Ru(0001) fully covered with fcc-site H, Ga atom (in a molecule with no bond to the surface; bonded to 3 C) of intact adsorbed GaEt3, surface coverage 0.99 nm⁻²
functional: r2SCAN ΔSCF on r2SCAN+rVV10 geometries
remark: not checked against measurements
initial-state part of the Ga 2p3/2 shift (relative to Ga bonded to 3 C in gaseous GaEt3, after adding the adsorbate-free surface's work function): 0.06 eV